At the r2SCAN level, C9Si (R3m) shows a volume per atom of 6.6 Å^3/atom.

According to HSE06, MgIrRhAl (F4̄3m, cubic) has a calculated energy gap of 0.00 eV.

According to r2SCAN, CdMg₃S₂Te₂ (Pm, monoclinic) ((001) biaxial strain, ε = +0.75%) (remark: without LO-TO splitting) has a highest optical phonon frequency at Γ of 347 cm-1.

According to r2SCAN, CsKHgF₆ (P3m1, trigonal) (fixed CsRbHgF₆ cell) has a lowest zone-center optical phonon frequency (negative if imaginary) of -115.2 cm-1.

According to PBEsol+DMFT, LaPdGeO (P4/nmm, tetragonal) has a calculated energy gap of 0.00 eV.

At the PBEsol level, AlTlBiAsTe₄ (P2/m, monoclinic) shows a volume per atom of 29.3 Å^3/atom.

According to PBEsol, Rb₂AuInBr₄ (P2/m, monoclinic) has a volume per atom of 37.1 Å^3/atom.

According to r2SCAN, Sr2BaCd (P4mm) has a lowest zone-center optical phonon frequency (negative if imaginary) of 50.33 cm-1.

At the AM05 level, LiAu2Si (Fm-3m) shows a lowest zone-center optical phonon frequency (negative if imaginary) of 79.32 cm-1.

At the DSH level, K₂NaIrH₆ (Fm3̄m, cubic) ((110) biaxial strain, ε = -0.8%) shows a calculated minimum direct band gap of 5.952 eV.

According to PET-OMat-S (machine-learned potential), BeZnGe₂N₄ (I4̄, tetragonal) has a volume per atom of 10.5 Å^3/atom.

According to PBEsol, Gd₃ScO (Pm3̄m, cubic) (external pressure of 6 GPa) (remark: not the ground state) has a unit cell dimension a of 4.707 Å, a ρ of 8.481 g/cm^3, a ⟨d_NN⟩ of 2.549 Å, a minimum first-shell distance around O of 2.354 Å, a distance from O to its farthest first-shell neighbor of 2.354 Å and a volume change of -7.258 %.